Simulation summary

Within r²SCAN+rVV10, Bi2Sb2Te3 (space group R-3m) is found to have a bulk elastic modulus of 35 GPa.

Within r²SCAN, a (1 1 2) slab of Sr$_{3}$Mg$_{2}$In$_{9}$ (space group Immm) is found to have a work function φ of 3.47 eV.

Within r²SCAN, a (10$\bar{1}$1) slab of Zr$_{2}$GeN (space group P6$_{3}$/mmc) is found to have a surface energy γ of 1.51 J m⁻².

Pt2Mo-type MoNi$_{2}$ was studied in GGA-PBEsol, where its bulk elastic modulus equals 262 GPa.

Within r²SCAN+rVV10, Mg$_{2}$Ni$_{3}$Si Laves phase is found to have a ΔE$_{f}$ of -0.43 eV/atom.

Within r²SCAN+rVV10, NaTbCdTe3 (space group Cmcm) is found to have a bulk elastic modulus of 26 GPa.

Within RPBE, a (0 0 1) slab of ReGaGe (space group P4/nmm) is found to have a ΔE_H (RPBE) of -0.008 eV.

BaTe$_{2}$ (space group I4/mcm) was studied in r²SCAN+rVV10, where its ΔE$_{f}$ equals -1.43 eV/atom.